{"formula": "CuAl2", "sg": "I4/mcm", "case": "Ru-N pair (Ru on Cu's site and interstitial N), θ phase structure, 96-site supercell, 3.84 Å apart, sharing 1 host neighbour, N beside 4 Al", "xc": "DFT (r2SCAN)", "minimum N-Al distance [Å]": 1.88}